First-principles data

Compound & Space group & System & Functional & Result \\
\hline
CuTe(001) slab & #129 & slab: large & RPBE & ΔE_COOH* (RPBE) 0.81 eV \\
NiP2 & C2/c & (100) surface & RPBE & ΔE_COOH* (RPBE) -0.26 eV; ΔE_HCOO* (RPBE) -0.26 eV; difference in adsorption energies ΔΔE_ads(COOH − HCOO) at the RPBE level 0.00 eV \\
Nb$_2$AlSiAs$_2$(001) slab & #115 & slab: large & RPBE & ΔE_COOH* (RPBE) -0.07 eV; ΔE_HCOO* (RPBE) -0.40 eV; difference in adsorption energies ΔΔE_ads(COOH − HCOO) at the RPBE level 0.34 eV \\
CuZnS$_2$ & #122 & slab: large & RPBE & ΔE_COOH* (RPBE) -0.56 eV \\
Fe2Si & P-3m1 & (11-20) surface, slab: large & RPBE & ΔE_COOH* (RPBE) -0.54 eV; ΔE_HCOO* (RPBE) -1.21 eV; difference in adsorption energies ΔΔE_ads(COOH − HCOO) at the RPBE level 0.67 eV \\
Ni$_3$GaTe$_2$(0001) slab & #194 & - & RPBE & ΔE_COOH* (RPBE) -0.63 eV; ΔE_HCOO* (RPBE) -0.92 eV; difference in adsorption energies ΔΔE_ads(COOH − HCOO) at the RPBE level 0.29 eV \\
NiCu$_2$Au$_{13}$(111) slab & #139 & - & RPBE & ΔE_COOH* (RPBE) -0.13 eV; ΔE_HCOO* (RPBE) -0.33 eV; difference in adsorption energies ΔΔE_ads(COOH − HCOO) at the RPBE level 0.20 eV \\
Co$_6$AlSi(112) slab & #123 & - & RPBE & ΔE_COOH* (RPBE) -0.65 eV; ΔE_HCOO* (RPBE) -1.29 eV; difference in adsorption energies ΔΔE_ads(COOH − HCOO) at the RPBE level 0.64 eV \\